How well do first-principles methods describe NdOs4As12 (Im-3)?

Debye temperature. Calculations give 381 K with r²SCAN. Experiment gives 350 K (filled skutterudite, single crystal, calorimetric, Debye plus Einstein term fit).